First-principles data

| crystal | space group | functional | remark | energy of formation [eV/atom] |
|---|---|---|---|---|
| NiCo2Ge2 | P3m1 | HSE06 | - | 0.13 |
| trigonal AlGeTe3 | P-31m | vdW-DF3-opt2 | - | -0.23 |
| Al4SbN3 | P21 | HSE06 | - | -0.82 |
| monoclinic Mg4SSe2Te | C2/m | HSE06 | - | -1.30 |
| La5Ag | P4/mmm | PET-OMat-S (machine-learned potential) | - | -0.09 |
| chalcopyrite MgSiSb2 | - | SevenNet-l3i5 (machine-learned potential) | - | -0.04 |
| tetragonal MgMoNi2C | P4/mmm | PBEsol | - | 0.05 |
| tetragonal SrTiGe | P4/nmm | SevenNet-0 (machine-learned potential) | doubtful: it relaxed to a cell whose proportions differ from the given one's by over 8% | -0.55 |